Within r2SCAN+rVV10, one Hf atom on free-standing monolayer 1H-MoSe2 with O in place of one Se of the upper face (where it lands from above) (remark: this method missed its lab check) is found to have a height above the sheet's mid-plane of 2.15 Å. Within r2SCAN+rVV10, one Ne atom on free-standing monolayer 1H-WS2 with a vacancy of one W and three of its S neighbours (cut from the upper face) (at the transition state for passing through) (remark: the defect has reconstructed, with an atom moved to another site) is found to have a height above the sheet's mid-plane of -0.41 Å, a lateral distance from the defect's centre of 0.40 Å, a Bader charge of Ne of -0.09 e, a shortest distance from the guest Ne to the sheet's W of 2.98 Å, a shortest distance from the guest Ne to the sheet's S of 2.58 Å and a widening of the opening (mean in-plane move of the nearest W atoms away from the guest) of 0.09 Å. single Hf atom on freestanding 1T-TiS₂ monolayer with one S vacancy in the top S layer (where it lands from above) was studied in r2SCAN+rVV10 (remark: this method missed its lab check; the atom pulls one of the sheet's from its place), where its height above the sheet's mid-plane equals 2.28 Å. one P atom on free-standing monolayer 1H-WS2 with one S vacancy in the upper face (at the transition state for passing through) was studied in r2SCAN+rVV10 (remark: bonds of the sheet break open; new bonds form within the sheet; a lower path may be missing), where its height above the sheet's mid-plane equals -0.20 Å, its Bader charge of P equals 0.26 e, its magnetic moment in the PAW sphere of P equals 0.00 μB, its shortest distance from the guest P to the sheet's S equals 2.08 Å, its shortest distance from the guest P to the sheet's W equals 2.18 Å and its largest displacement of an atom of the sheet equals 1.13 Å. single Zr atom on freestanding 1T-PtS₂ monolayer with one S vacancy in the top S layer (at the transition state for passing through) was studied in r2SCAN+rVV10, where its height above the sheet's mid-plane equals -2.19 Å, its Bader charge of Zr equals 1.70 e, its Hirshfeld moment of Zr equals 0.70 μB, its net spin moment equals 4 μB, its shortest Zr-S distance equals 2.34 Å and its shortest Zr-Pt distance equals 2.92 Å. single Zr atom on freestanding 1H-MoSe₂ monolayer with one Se vacancy in the top Se layer (where it lands from below) was studied in r2SCAN+rVV10 (remark: this method missed its lab check), where its height above the sheet's mid-plane equals -3.29 Å. one Pb atom on free-standing monolayer 1T-HfSe2 with one Se vacancy in the upper face (where it lands from above) was studied in r2SCAN+rVV10 (remark: this method missed its lab check), where its height above the sheet's mid-plane equals 2.48 Å. Within r2SCAN+rVV10, one vanadium atom on an unsupported GaSe monolayer with one selenium vacancy on the upper side (at its deepest site) is found to have a height above the sheet's mid-plane of 0.08 Å, a Bader charge of V of 0.80 e, a Hirshfeld moment of V of 0.99 μB, a net spin moment of 1 μB, a shortest V-Ga distance of 2.42 Å and a shortest V-Se distance of 2.70 Å. single Ga atom on freestanding 1H-MoTe₂ monolayer with one Te vacancy in the top Te layer (where it lands from above) was studied in r2SCAN+rVV10 (remark: this method missed its lab check), where its height above the sheet's mid-plane equals 1.18 Å.